DFT results

crystal	symmetry	system	theory	remark	result
bare W(110)	-	reaction Hf(NO3)4 → HfN3O10* + O* + NO* (in which further bonds part too), 1.13 nm² cell, gas at 10 Pa	transition-state theory on optB88-vdW//r²SCAN+rVV10	r2SCAN+rVV10 missed its lab check on sticking probabilities; a lower, reacted state exists; an upper limit; no saddle was found	log10 of the reactive uptake coefficient at 250 °C 0.0
an isolated pair of neutral Te and Tl atoms	-	lowest electronic state found, positive if the Tl end is positive	scalar-relativistic r²SCAN	-	dipole moment at R = 0.9 Å -0.35 D; dipole moment at R = 1 Å -0.71 D; dipole moment at R = 1.1 Å -1.00 D; dipole moment at R = 1.2 Å -0.89 D; dipole moment at R = 1.3 Å -0.62 D; dipole moment at R = 1.4 Å -0.34 D
wurtzite Al0.67Sc0.33N with Ga on 50% of the cation sites	-	stress-free, one quasi-random Ga24Sc16Al8N48 cell, uniform polarization reversal through the layered hexagonal structure	DFT-r2SCAN	-	c-axis spontaneous polarization, half the polarization change on switching 116.3 μC/cm2
(Al, Ge)-codoped ZrO2 in the antipolar Pbca structure (6.25% and 3.12% cation substitution, respectively, with compensating vacancies at 1.56% of O sites)	-	relaxed lattice parameters and positions (zero stress), one Zr29Al2GeO63 SQS, no configurational averaging	r²SCAN+rVV10	not checked against measurements	computed electronic band gap (counting any defect levels) 4.00 eV
hydroxylated (-111) surface of monoclinic HfO2 with 2.3 terminal and 2.3 bridging OH groups per nm²	-	O atom (in C3H9HfO3; bonded to C and Hf, and to Hf of the surface; one of 2 alike) of the adsorbed product of the step O-H* + Hf(OMe)4 → O-Hf(OMe)3* + MeOH, areal coverage of 0.76 per square nanometer	HSE06 ΔSCF on r²SCAN+rVV10 geometries	its lab check passed, but had no case like this; the product may have lower forms	O 1s XPS peak position on a binding-energy scale zeroed at the adsorbate-free surface's vacuum level and calibrated with one measured line 536.94 eV; O 1s core-level shift with respect to the substrate line 1.74 eV
Si2N2O	Cmc21	Ti on Si's site, charge -1, spin 1/2, about C1 symmetry, nucleus: Ti with 1 O at 1.84 Å and 3 N at 1.95 to 1.97 Å, part of the defect and with the most spin	DFT-HSE06	not checked against measurements	⁴⁷Ti quadrupolar coupling constant 36.8 MHz; asymmetry of the EFG tensor 0.63
gaseous ZrCp2Cl	-	name: chlorobis(cyclopentadienyl)zirconium	ωB97M-V without VV10//ωB97X-D3(BJ)	-	dipole moment 3.39 D
P at the Rh Σ3 (112)[1-10] symmetric tilt GB (fcc)	-	one segregated atom for every 0.71 nm² of boundary	DFT-r2SCAN	not checked against measurements	energy change on moving the solute from a substitutional site in bulk Rh to the free-surface site where cleavage leaves it -2.51 eV
clean TiN(100)	-	reaction [C4H9S]* + Mo(C6H6)2 → [C4H9S]Mo(C6H6)* + C6H6 at a full inhibitor layer of butanethiol (bound by BuSH → C4H9S* + ½ H2; 5.6 per nm²), less one molecule per cell,, 1.78 nm² surface unit cell	r²SCAN+rVV10	not checked against measurements; from a constrained structure, not a true saddle; the reference layer relaxed to a lower form	energy barrier with respect to the adsorbed state 3.41 eV
baddeleyite (ZrO2)	-	S_O, charge +2, on the O site with 3 Zr at 2.05 to 2.16 Å, atom: Zr with 6 O at 2.04 to 2.28 Å and 1 S at 2.52 Å, 2.3 Å from the defect	r²SCAN ΔSCF	such values missed their lab check, which had only other elements	Zr 3d BE shift vs. pristine crystal 0.23 eV; initial-state component of the zirconium 3d XPS chemical shift, referenced to the defect-free host 0.42 eV; screening contribution to the Zr 3d binding-energy shift with respect to the pristine crystal -0.19 eV
tetragonal perovskite BaTiO3	-	Si_Ba	DD-RSH-CAM	the perfect host is probably unstable at 0 K; a further charge may be stable	maximum stable charge state 2 e; lowest stable charge state q 0.00 e
(0001) surface of β-Si3N4 with NH2 and NH coverages of 6.0 and 6.0 nm⁻²	-	N atom (in C7H13N2Zr; bonded to 2 H and Zr; donating an H bond to N) of the adsorbed product of the step N-Zr(C5H5)(NMe2)2* + NH3 → N-Zr(C5H5)(NH2)(NMe2)* + HNMe2 (earlier: ZrCp(NMe2)3 binds at N-H and loses NMe2 as HNMe2), areal coverage of 0.67 per square nanometer	r²SCAN ΔSCF on r²SCAN+rVV10 geometries	its lab check passed, but had no case like this; the product may have lower forms	N 1s XPS peak position on a binding-energy scale zeroed at the adsorbate-free surface's vacuum level and calibrated with one measured line 401.30 eV; N 1s core-level shift with respect to the substrate line 0.88 eV; N 1s CLS in the initial-state approximation, relative to the substrate peak 0.49 eV; N 1s XPS shift due to final-state effects, measured from the substrate's own peak 0.39 eV